Simulation summary

crystal  symmetry  system  theory  result  lab value
(H$_{3}$O)H$_{2}$SO$_{4}$(HSO$_{4}$)·H$_{2}$O  P1, no. 1  spin-restricted  DFT (r2SCAN)  D$_{calc}$ 1.78 g/cm³; crystal binding energy relative to isolated atoms 3.81 eV/atom  -
Cs3P7  R32  -  r2SCAN+rVV10  D$_{calc}$ 3.02 g/cm³; E$_{hull}$ (compound itself excluded from the hull) 51 meV/atom; crystal binding energy relative to isolated atoms 3.21 eV/atom  -
Cs$_{2}$MnCrS$_{4}$  C2, no. 5  -  r2SCAN+rVV10  D$_{calc}$ 3.50 g/cm³; E$_{hull}$ (compound itself excluded from the hull) 37 meV/atom; crystal binding energy relative to isolated atoms 3.84 eV/atom  -
PdSb$_{2}$  I4/mmm, no. 139  -  DFT (r2SCAN)  D$_{calc}$ 7.92 g/cm³; E$_{hull}$ (compound itself excluded from the hull) 202 meV/atom; crystal binding energy relative to isolated atoms 3.21 eV/atom; electronic DOS g(E$_{F}$) 0.31 per eV per atom  PdSb2 (pyrite, Pa-3): density 8.625 g/cm³ (298 K)
AlICl$_{6}$  C2/m, no. 12  -  r2SCAN+D4  D$_{calc}$ 2.45 g/cm³; E$_{hull}$ (compound itself excluded from the hull) 25 meV/atom  AlICl6 (monoclinic): density 2.64 g/cm³ (single crystal, X-ray density, single-crystal X-ray diffraction)
MnSeO$_{4}$  Cmcm, no. 63  -  r2SCAN+U+rVV10  D$_{calc}$ 4.23 g/cm³; E$_{hull}$ (compound itself excluded from the hull) 71 meV/atom  density 4.175 g/cm³ (α, NiSO4 type, X-ray density)
Na5ReO6  C2/m  -  DFT (r2SCAN)  D$_{calc}$ 4.65 g/cm³; E$_{hull}$ (compound itself excluded from the hull) -115 meV/atom; crystal binding energy relative to isolated atoms 4.41 eV/atom  -
SrNi2Sb2  I4/mmm  -  DFT (r2SCAN)  D$_{calc}$ 7.00 g/cm³; E$_{hull}$ (compound itself excluded from the hull) 7 meV/atom; crystal binding energy relative to isolated atoms 3.80 eV/atom; electronic DOS g(E$_{F}$) 0.46 per eV per atom  -